According to r²SCAN, monoclinic CaPtZn₁₁ in No. 12 has a unscreened plasma energy of free electrons of 5.49 eV, a least unscreened plasma energy over polarisations of 4.75 eV, a lowest plasmon of 12.31 eV, a plasmonic quality −ε1/ε2 at 633 nm of 0.76, a sunlight absorbed by an opaque piece of 26 % and a daylight through a 10 nm film of 22 %.